Simulation summary

[PBE] Nb3Se2S4 (P1, No. 1), 2D slab, 1L: work function φ = 5.86 eV
[PBE] Zr2Ni (I4/mcm, No. 140), Cu atom occupying a Ni lattice site (Cu_Ni), doped with 25% copper and biaxially strained by +1.2% in the (001) plane: DOS near EF (about ±0.4 eV) = 1.073 states/eV per atom
[r2SCAN] (101) BaSrCl4 surface (P4/mmm, No. 123), slab thickness = 12.3 Å (remark: doubtful: it includes the strain energy of another functional's geometry): specific surface energy = 0.19 J m-2
[rVV10] MgSnGe2O4 (Amm2): formation energy = -1.57 eV atom⁻¹
[PBE] zinc-blende carborundum: calculated largest eigenvalue gap in the neighborhood of the Fermi level = 1.339 eV, calculated gap between the highest occupied and lowest unoccupied levels = 1.339 eV [lab value: band gap = 2.3 eV (3C, indirect)]
[LDA] Ca2As5P (Cm): DOS near EF (about ±0.4 eV) = 0.118 states/eV per atom
[PBEsol] Si3C (P-4m2, No. 115), As atom occupying a Si lattice site (As_Si) (next to 2 C), +1.2% (001) epitaxial strain, dopant fraction 1/24: substitution energy = 1.11 eV
[vdW-DF2] WMoO6 (Pmn21): mean atomic volume = 13.8 Å³ per atom
[PBEsol] Y2Sc2InN5 (I4/mmm, No. 139): lattice constant a = 3.325 Å, cell length c = 23.19 Å
[PBEsol] LiCo2O4 (Imma, No. 74), Cu atom occupying a Li lattice site (Cu_Li), site fraction 1/4: DOS near EF (about ±0.4 eV) = 0.645 states/eV per atom, total magnetization of the cell = 0.014 μ_B, largest atomic spin magnetic moment = 2.232 μ_B
[PBEsol] (100) Ti2VMoN2 surface (Imm2, No. 44), slab thickness = 6.0 Å: work function φ = 3.70 eV
[PBE+D3(BJ)] NbWS3Se (P3m1), under +2% of biaxial strain in the (0001) plane: lattice constant a = 3.315 Å, cell length c = 12.12 Å